Compound, Space group, Theory, Volume [Å³ per atom]
La6Al7, R-3m, r²SCAN, 25.2